First-principles data

Within r2SCAN+rVV10, NaGd4As3S2 (R-3m, no. 166) is found to have a formation energy of -1.9 eV per atom.
Within r2SCAN+rVV10, ordered Ba0.5Sr0.5I2 (Pm, no. 6) is found to have a formation energy of -2.0 eV per atom.
Within r2SCAN+rVV10, ordered U3Ni3Sb2.5As1.5 (R3, no. 146) is found to have a formation energy of -0.7 eV per atom.
NaCr5Se8 (P-1, no. 2) was studied in r2SCAN meta-GGA, where its formation energy equals -0.9 eV per atom.
EuIBr (P3m1, no. 156) was studied in r2SCAN+rVV10, where its formation energy equals -2.1 eV per atom.
Within r2SCANh, Li4Cu2Se3 (Immm, no. 71) is found to have a formation energy of -1.0 eV per atom.
Within r2SCAN meta-GGA, Li14Ba2Pt3 (R32) (no spin) is found to have a formation energy of -0.3 eV per atom.
Li2PbYbF6 (Fm-3m) was studied in HSE06 hybrid DFT, where its formation energy equals -3.0 eV per atom.
Within DFT (PBE), ScOs4B4 (F-43m, no. 216) (non-spin-polarized) is found to have a formation energy of 0.0 eV per atom.
ScMnCo4 (Cmmm, no. 65) was studied in r2SCAN meta-GGA, where its formation energy equals -0.1 eV per atom.
Ca4MnO5 (Cm, no. 8) was studied in r2SCAN+U, where its formation energy equals -3.0 eV per atom.
KPd2Pb2 (I4/mmm, no. 139) was studied in r2SCAN meta-GGA, where its formation energy equals -0.3 eV per atom.
ZnMnCrO4 (C2/c, no. 15) was studied in r2SCAN meta-GGA, where its formation energy equals -2.1 eV per atom.
Within r2SCAN meta-GGA, MgAlSiN3 (P21, no. 4) is found to have a formation energy of -1.5 eV per atom.
Within r2SCAN meta-GGA, Ca2Ir3Be (R-3m, no. 166) is found to have a formation energy of -0.5 eV per atom.
Within r2SCAN+rVV10, BaAg2SiSe4 (I-42m, no. 121) is found to have a formation energy of -0.9 eV per atom.